Q: What does hybrid DFT (HSE06) give for the (101) surface of LaCrSe3 (Pnma) (ending in Se over La, from the bulk band edges)?
A: The electron affinity is 4.66 eV.

Q: What does hybrid DFT (HSE06) give for the Ti–C complex (TiZr–CO) in m-ZrO₂ (remark: some electrons of C_O–Ti_Zr(-3) may be the host's own)?
A: The binding energy (positive if they attract) (Fermi level at the conduction band's bottom) is -0.61 eV.

Q: What does r2SCAN with HSE06 band edges give for a Zn-site vacancy (VZn) in LaZnSbO (P4/nmm) (Δμ at the growth limit of lowest defect ΔHf)?
A: The formation energy with Fermi level at valence band top (charge 0) is 0.74 eV, the formation energy with Fermi level at valence band top (charge -1) is 0.76 eV and the formation energy with Fermi level at valence band top (charge -2) is 0.80 eV.

Q: What does r2SCAN with HSE06 band edges give for Zn vacancy in wurtsalt ZnZrN2 (P3m1) (in equilibrium with the phases into which the crystal would decompose)?
A: The formation energy with Fermi level at valence band top (charge +4) is -0.07 eV and the formation energy with Fermi level at valence band top (charge -2) is 4.94 eV.

Q: What does DFT (r2SCAN) give for the Y₃CoAlS₇(10-10) surface (P6₃) (terminated by half a layer of Co, with S, S, S, Y, Y, S, AlS, Y, S, S, S, S, Y, AlS, S, Y, Y, S, S, S and 2 Co beneath, from the bulk band edges)?
A: The ionization energy is 5.82 eV.

Task: estimate the DFT (r2SCAN) result for the Lu₂Ta₂O₇(100) surface (Fd-3m) (terminated by 3 O (out of 5 O), with O beneath and, on the other side, terminated by 2 O (out of 5 O), with O beneath).
Answer: mean tensile surface stress averaged over directions 1.1 N/m

Task: estimate the hybrid DFT (HSE06) result for a Li-site vacancy (VLi) in Li₂Ba₂SbAs (P-6m2) (Wyckoff position 1a (0, 0, 0)) (remark: further charges may be stable).
Answer: transition level above valence band (0/-1) 0.01 eV and transition level below conduction band (0/-1) 1.33 eV

Task: estimate the hybrid DFT (HSE06) result for the (001) surface of Cu2NiSiO5 (C2/m) (ending in O over 2 Cu, from the bulk band edges).
Answer: ionization energy 6.73 eV

Q: What does r2SCAN with HSE06 band edges give for a native O interstitial (Oᵢ) in α-Li₅AlO₄?
A: The emission width at 300 K (hole capture at charge -1) is 0.91 eV.

Q: What does r2SCAN with HSE06 band edges give for interstitial N in Zr3O3N2 (Cmcm) (remark: further charges may be stable)?
A: The zero phonon line (electron capture at charge 0) is 2.10 eV, the relaxation energy (electron capture at charge 0) is 0.98 eV, the mean phonon energy (electron capture at charge 0) is 75 meV, the lower bound on the Huang Rhys factor (electron capture at charge 0) is 13.1, the classical barrier to nonradiative capture (electron capture at charge 0) is 0.32 eV and the emission peak if radiative (electron capture at charge 0) is 1.12 eV.

Task: estimate the DFT (r2SCAN) result for the Ba₆PdAg(0001) surface (P-31c) (Ag-terminated, with 3 Ba beneath and, on the other side, terminated by 3 Ba, with Pd beneath).
Answer: mean surface energy 0.36 J/m² and mean tensile surface stress averaged over directions -0.1 N/m

Task: estimate the DD-RSH-CAM result for F replacing S (FS) in vysotskite (PdS) (P4₂/m).
Answer: transition level above valence band (+1/0) 0.75 eV and transition level below conduction band (+1/0) 0.02 eV

Q: What does r2SCAN with HSE06 band edges give for N replacing O (NO) in Ra₂In₂O₅ (Ima2) (Wyckoff site 4b, x = 0.25, y = 0.65, z = 0.34)?
A: The unpaired electrons (charge 0) is 1 and the unpaired electrons (charge -1) is 0.00.

Q: What does DFT (r2SCAN) give for a dilute Ni impurity in MoN (P6₃/mmc) (remark: it replaces Mo)?
A: The heat of solution at saturation is 1.30 eV and the change of volume is -2.0 Å³ per solute atom.

Task: estimate the DFT (r2SCAN) result for a random substitutional alloy of Mg₀.₉Cd₀.₁CN₂ (R-3m).
Answer: mean nearest neighbour distances (Cd–N) 2.35 Å and mean nearest neighbour distances (Mg–N) 2.20 Å

Task: estimate the DFT (r2SCAN) result for the AgCrF₇(010) surface (Pnma) (terminated by 2 F, with AgCrF₃ beneath).
Answer: surface energy 0.10 J/m2